Calculated properties

W2FeB2 (space group P4/mbm), Ni substituting for Fe, 1 in 6; HSE06 (remark: doubtful: the cell isn't fully relaxed); substitution energy: -0.30 eV
Co4FeZr (space group F-43m), point defect Al_{Fe}, 1 in 4; PET-OMat-S (machine-learned potential); substitution energy: -0.97 eV
Ti4ZnInN2 (space group P-6m2), B substituting for N, 1 in 8; r2SCAN+D3(BJ)-ATM; substitution energy: 2.84 eV
GaMn8Ti3 (space group P3m1), point defect Hf_{Ti} (next to 12 Mn and 4 Ti), 1 in 9; r²SCAN; substitution energy: 0.22 eV
Heusler AlCo2Nb, point defect Ir_{Co}, 1 in 16; HSE06 (remark: doubtful: it includes the strain energy of another functional's geometry); substitution energy: -1.30 eV
Sn3Ti5 (space group P63/mcm), point defect Lu_{Sn}, 1 in 12; PET-OMat-S (machine-learned potential); substitution energy: 2.50 eV
hexagonal Rb2GeF6 (space group P63mc), point defect Ba_{Rb} (site 1 of 2), 1 in 8; r²SCAN (remark: doubtful: the cell isn't fully relaxed); substitution energy: -0.40 eV
cubic Laves phase Cr2Ta, point defect Ru_{Cr}, 1 in 16; PET-OMat-S (machine-learned potential); substitution energy: 0.07 eV
1T-HfS2 (space group P-3m1), Li substituting for Hf, 1 in 9; r²SCAN (remark: doubtful: it includes the strain energy of another functional's geometry); substitution energy: 6.33 eV
AlRu4TaTi2 (space group P4/mmm), point defect Fe_{Ru}, 1 in 16; r²SCAN; substitution energy: 1.33 eV
211 MAX phase AlTa2C, point defect Ni_{Al}, 1 in 8; HSE06; substitution energy: 1.29 eV
Hf2CN (space group R3m), B substituting for C, 1 in 7; r2SCAN+D3(BJ)-ATM; substitution energy: 1.57 eV
Mo3Ir (space group Pm-3n), Re substituting for Ir, 1 in 8; SevenNet-0 (machine-learned potential); substitution energy: 0.39 eV
PtTa2Se6, W substituting for Ta in a sheet, 1 in 6; SevenNet-l3i5 (machine-learned potential); substitution energy: 1.60 eV
In5IrZr (space group P4/mmm), point defect Hf_{Zr}, 1 in 4; HSE06; substitution energy: 0.69 eV
LiNbO3-type ZnGeO3 (space group R3c), As substituting for Zn, 1 in 8; PBEsol; substitution energy: 3.24 eV